Computed values

YCuO3 in Pm-3m, in the unit cell of LaCuO3 | PBEsol+DMFT | largest lasting moment of a d shell in the paramagnet 0.100 μB | largest instantaneous moment of a d shell 0.947 μB | mass enhancement of the quasiparticles 1.306